Computed values

| Crystal | Method | Remark | Result |
|---|---|---|---|
| CH₂C(C)CCHCHC(C)CCHO(ads) → CCHCHC(C)CCHO(ads) + CH₂CC(ads) on Ru(0001) | harmonic transition-state theory on optB88-vdW//rev-vdW-DF2 | the same calculation in rev-vdW-DF2 missed its lab check on barriers | log10 of the forward rate constant in s⁻¹ (200 °C) 6.4; log10 of the forward rate constant in s⁻¹ (300 °C) 7.7; log10 of the forward rate constant in s⁻¹ (400 °C) 8.6; log10 of the backward rate constant in s⁻¹ (300 °C, per site at unit coverages) 4.2 |
| the reaction SiH3Br* → SiH3* + Br* on Mo(111) | harmonic transition-state theory on RPBE//rev-vdW-DF2 | it probably has a faster way to split; no saddle was found on the path | log10 of the forward rate constant in s⁻¹ (200 °C) 13.0; log10 of the forward rate constant in s⁻¹ (300 °C) 13.1; log10 of the forward rate constant in s⁻¹ (400 °C) 13.1; log10 of the backward rate constant in s⁻¹ (300 °C, per site at unit coverages) -4.2; log10 of the reaction probability per collision from the gas (300 °C) 0.0 |